dissociation of adsorbed cyclo[C(CH2CH3)CH2CH2CHCHCH] into cyclo[C(CH2CH3)CH2CHCHCHCH]* and H* on Ru(0001) | harmonic transition-state theory on RPBE//rev-vdW-DF2 | log10 of the forward rate constant in s⁻¹ (200 °C): 11.6 | log10 of the forward rate constant in s⁻¹ (300 °C): 11.8 | log10 of the forward rate constant in s⁻¹ (400 °C): 11.9 | log10 of the backward rate constant in s⁻¹ (300 °C, per site at unit coverages): 6.1 | log10 of the reaction probability per collision from the gas (300 °C): -3.1
isolated neutral H–Ba diatomic system, unrestricted formalism, lowest electronic state obtained | scalar-relativistic r²SCAN | net number of unpaired spins (0.05 Å apart): 3 | net number of unpaired spins (0.07 Å apart): 3 | net number of unpaired spins (0.2 Å apart): 1 | net number of unpaired spins (0.25 Å apart): 1 | net number of unpaired spins (0.3 Å apart): 1 | net number of unpaired spins (0.35 Å apart): 1
surface reaction CHC(C)O_ads → CCO_ads + CH_ads over Mo(110) | rev-vdW-DF2 (remark: not checked against measurements) | reaction energy (each species adsorbed separately): -0.78 eV
elementary step CH3CH(CH)NC(CH3)N* + O* → CH3CH(C)NC(CH3)N* + OH* on Co(0001) | harmonic transition-state theory on r²SCAN+rVV10//rev-vdW-DF2 (remark: the same calculation in rev-vdW-DF2 missed its lab check on barriers) | log10 of the forward rate constant in s⁻¹ (200 °C, per site at unit coverages): 0.3 | log10 of the forward rate constant in s⁻¹ (300 °C, per site at unit coverages): 2.6 | log10 of the forward rate constant in s⁻¹ (400 °C, per site at unit coverages): 4.2 | log10 of the backward rate constant in s⁻¹ (300 °C, per site at unit coverages): 6.8
gaseous CoI(CO)2, name: dicarbonyliodocobalt | ωB97M-V//ωB97X-D3(BJ) (remark: not checked against measurements; spin-contaminated; lacks the spin-orbit correction) | vertical ionization energy: 8.62 eV
the reaction Mo((CH3)3CNH)(NH)* → Mo((CH3)3CNH)N* + H* on Mo/N-terminated β-Mo2N(001) | harmonic transition-state theory on RPBE//rev-vdW-DF2 | log10 of the forward rate constant in s⁻¹ (200 °C): 2.1 | log10 of the forward rate constant in s⁻¹ (300 °C): 4.0 | log10 of the forward rate constant in s⁻¹ (400 °C): 5.4 | log10 of the backward rate constant in s⁻¹ (300 °C, per site at unit coverages): 4.2
MgO, Co_{Mg} center, q = +1, without phonon-carrier scattering | r²SCAN + T-matrix and Boltzmann transport (remark: this method missed its lab check on dopants that give free carriers; the defect's scattering is probably a little low) | threshold defect concentration (lowering the lattice thermal conductivity at 300 K by 10%): 7.6e+19 cm⁻³
gaseous Ti(NMe2)3 | PBE0-D3(BJ) | dipole moment: 0.00 D | HOMO energy: -4.65 eV | computed HOMO-LUMO gap: 4.00 eV | zero-point energy: 640.9 kJ/mol | standard entropy at 298 K: 517 J/(mol K) | harmonic wavenumber of the strongest infrared band: 2966 cm-1
structurally rearranged OH-functionalized amorphous InGaZnO4 surface following OH-to-F ligand exchange at 5.2 nm⁻², reaction OH(surface) + 1/2 F2(g) → F(surface) + 1/2 O2(g) + 1/2 H2(g), simulation cell with a 1.16 nm² cross-section parallel to the surface | RPBE//r²SCAN+rVV10 (remark: not checked against measurements; one patch of a glass that a learned potential made) | mean reaction energy (from zero up to this coverage): -0.61 eV
isolated neutral La–Tl diatomic system, unrestricted formalism, lowest electronic state obtained | scalar-relativistic r²SCAN | net number of unpaired spins (2.8 Å apart): 4
ligand redistribution TaBr5(g) + AlH3(g) → TaHBr4(g) + AlH2Br(g) | PBE0-D3(BJ)//ωB97X-D3(BJ) (remark: not checked against measurements) | reaction enthalpy at 298 K: -47.5 kJ/mol
rutile TiO2 in P42/mnm, interstitial Ar | HSE (remark: the carriers may be the host's own; a lower state may be missing; this method missed its lab check) | lowest stable charge: 0.00 e